Computed values

formula & space group & theory & result \\
\hline
Sn2TaSe2 & Fmm2 & rev-vdW-DF2 & calculated band gap Eg 0.0 eV \\
CuPbTlSiO4 & P-1, #2 & HSE06 & BTE-calculated κ_latt in the direction of easiest heat flow at 300 K (DFT-HSE06) 0.54 W/m·K \\